Computed values

r²SCAN run on Y4Pd12Ga intermetallic (Im-3m) finished: plasma frequency = 3.27 eV, rms Fermi velocity = 7.67 ×10⁵ m/s, resistivity times mean free path = 35.8 ×10⁻¹⁶ Ω m²